compound	symmetry	functional	remark	ΔEf [eV/atom]
Ta4Nb3C7	R-3m	WC	doubtful: it includes the strain energy of another functional's geometry	-0.67